mercury chloride (Hg3Cl2) (space group Fdd2) / r2SCAN+D4 / formation energy: -0.53 eV per atom
rubidium silver lutetium fluoride (Rb2AgLuF6) (space group I4/m) / DFT-HSE06 / formation energy: -3.06 eV per atom